Calculations on ordered Mg0.5Hg0.25Zn0.25O in P4/mmm with DFT-PBEsol yield a density of states within about 0.2 eV of the Fermi level of 0.100 states/eV per atom.

With LDA (VWN), we obtain for ZnCNi3 in Pm-3m (+1% biaxial strain in the (001) plane) a density of states within about 0.2 eV of the Fermi level of 0.831 states/eV per atom.